Compound & Symmetry & System & Method & Remark & Result \\
\hline
Tl2VCS & P-6m2 & N substituting for C, 1 in 7 & GGA-PBEsol & - & density of states N(E) averaged over approximately EF ± 0.4 eV 0.493 states/eV per atom; spin polarisation near the Fermi level 47.87 %; total spin magnetic moment of the cell 6.942 Bohr magnetons; maximum site-projected spin moment 0.861 Bohr magnetons \\
orthorhombic ordered Ta0.5Nb0.5P & Imm2 & - & r²SCAN+SOC & - & density of states N(E) averaged over approximately EF ± 0.4 eV 0.228 states/eV per atom \\
monoclinic Pt3CoGe2Si2 & Pm & neutral Pt antisite on the Co site (Pt_{Co}), periodic cell with 32 atoms & GGA-PBEsol & - & density of states N(E) averaged over approximately EF ± 0.4 eV 0.267 states/eV per atom \\
TaSi3Ge4 & P-43m & Al substituting for Si, 16.7% Al & GGA-PBE & doubtful & density of states N(E) averaged over approximately EF ± 0.4 eV 0.242 states/eV per atom \\
tetragonal LiInO & P4/mmm & -1.5% biaxial strain in the (001) plane, indexed on the ordered cell & DFT-LDA & - & density of states N(E) averaged over approximately EF ± 0.4 eV 0.164 states/eV per atom \\
monoclinic ZrHf3C2N2 & Pm & neutral N vacancy defect (v_{N}) (next to 4 Hf and 2 Zr), periodic cell with 32 atoms & GGA-PBEsol & - & density of states N(E) averaged over approximately EF ± 0.4 eV 0.233 states/eV per atom \\
trigonal In3AsSb2 & P3m1 & - & GGA-PBE & doubtful & density of states N(E) averaged over approximately EF ± 0.4 eV 0.054 states/eV per atom \\
Nb5Se4 & I4/m & neutral Nb interstitial, 27-atom cell & GGA-PBEsol & - & density of states N(E) averaged over approximately EF ± 0.4 eV 0.574 states/eV per atom \\
trigonal Pd2Te2SeS & P3m1 & N at the Se position (N_{Se}) (site 2 of 2), 1 in every 6 substituted & r²SCAN+rVV10 & - & density of states N(E) averaged over approximately EF ± 0.4 eV 0.435 states/eV per atom \\
B2 AlIr & Pm-3m & Ge at the Al position (Ge_{Al}), doped with 6.25% germanium & GGA-PBEsol & doubtful & density of states N(E) averaged over approximately EF ± 0.4 eV 0.356 states/eV per atom \\
trigonal WTaSSe3 & P3m1 & - & GGA-PBE & doubtful & density of states N(E) averaged over approximately EF ± 0.4 eV 0.349 states/eV per atom \\
NbO2 & - & two-dimensional crystal, +1% in-plane biaxial strain & r2SCAN meta-GGA & doubtful & density of states N(E) averaged over approximately EF ± 0.4 eV 0.579 states/eV per atom \\
monoclinic PdPt2IrSi4 & Pm & Al at the Si position (Al_{Si}) (site 3 of 4), 1 in every 16 substituted & GGA-PBEsol & - & density of states N(E) averaged over approximately EF ± 0.4 eV 0.214 states/eV per atom \\
L10 CuNi & P4/mmm & neutral Ni antisite on the Cu site (Ni_{Cu}), periodic cell with 32 atoms & r2SCAN meta-GGA & doubtful & density of states N(E) averaged over approximately EF ± 0.4 eV 0.950 states/eV per atom; spin polarisation near the Fermi level -54.72 % \\
tetragonal Ni2CaSi2 & I4/mmm & - & GGA-PBE & - & density of states N(E) averaged over approximately EF ± 0.4 eV 0.604 states/eV per atom \\
cubic Hf4CN3 & Pm-3m & H at the N position (H_{N}), 1 in every 12 substituted & GGA-PBE & - & density of states N(E) averaged over approximately EF ± 0.4 eV 0.293 states/eV per atom \\
trigonal Bi2Se & P-3m1 & - & GGA-PBEsol & doubtful & density of states N(E) averaged over approximately EF ± 0.4 eV 0.436 states/eV per atom \\
rhombohedral Li2Si & R-3m & neutral Li self-interstitial (Li_{i}), periodic cell with 24 atoms & MS2 & - & density of states N(E) averaged over approximately EF ± 0.4 eV 0.197 states/eV per atom \\
trigonal Al2InN2P & P3m1 & neutral N vacancy defect (v_{N}) (next to 3 Al and 1 In), periodic cell with 24 atoms & LAK & - & density of states N(E) averaged over approximately EF ± 0.4 eV 0.123 states/eV per atom \\
hexagonal Cu2Th & P6/mmm & Co at the Cu position (Co_{Cu}), doped with 16.7% cobalt & SCAN & - & density of states N(E) averaged over approximately EF ± 0.4 eV 0.699 states/eV per atom \\
hexagonal TaMo2NbS8 & P-6m2 & neutral H interstitial (H_{i}), periodic cell with 36 atoms & r2SCAN meta-GGA & - & density of states N(E) averaged over approximately EF ± 0.4 eV 0.271 states/eV per atom \\
hcp Au & - & - & GGA-PBEsol & doubtful & density of states N(E) averaged over approximately EF ± 0.4 eV 0.258 states/eV per atom \\
trigonal NbSi2 & P3112 & - & GGA-PBEsol & - & density of states N(E) averaged over approximately EF ± 0.4 eV 0.326 states/eV per atom \\
IrPtPd2Si4 & Pm & - & r²SCAN+rVV10 & - & density of states N(E) averaged over approximately EF ± 0.4 eV 0.216 states/eV per atom \\
trigonal ordered VS1.5Se0.5 & P3m1 & Br at the S position (Br_{S}) (site 3 of 3), 1 in every 12 substituted & DFT-LDA & - & density of states N(E) averaged over approximately EF ± 0.4 eV 0.606 states/eV per atom; spin polarisation near the Fermi level -4.97 %; total spin magnetic moment of the cell 2.844 Bohr magnetons; maximum site-projected spin moment 0.720 Bohr magnetons \\
orthorhombic GaCuS2 & Pmn21 & neutral Cu vacancy defect (v_{Cu}), periodic cell with 32 atoms & r²SCAN+SOC & - & density of states N(E) averaged over approximately EF ± 0.4 eV 0.121 states/eV per atom \\
Ir3RhAs4I4 & - & sheet & DFT-LDA & - & density of states N(E) averaged over approximately EF ± 0.4 eV 0.589 states/eV per atom \\
trigonal Pt2HfSe6 & P-3m1 & neutral O interstitial (O_{i}), periodic cell with 36 atoms & PBE+D3(BJ) & - & density of states N(E) averaged over approximately EF ± 0.4 eV 0.156 states/eV per atom \\
trigonal Si6CGe5 & P3m1 & neutral Si vacancy defect (v_{Si}) (site 6 of 6), periodic cell with 36 atoms & GGA-PBE & - & density of states N(E) averaged over approximately EF ± 0.4 eV 0.162 states/eV per atom \\
hexagonal Nb3CN2 & P-6m2 & neutral Nb vacancy defect (v_{Nb}) (next to 3 C and 3 N), periodic cell with 24 atoms & r2SCAN meta-GGA & - & density of states N(E) averaged over approximately EF ± 0.4 eV 0.313 states/eV per atom \\
Ti3W2Al11 & P4mm & - & GGA-PBEsol & - & density of states N(E) averaged over approximately EF ± 0.4 eV 0.413 states/eV per atom \\
monoclinic NiCo4Si10 & C2/m & - & r2SCAN meta-GGA & - & density of states N(E) averaged over approximately EF ± 0.4 eV 0.262 states/eV per atom \\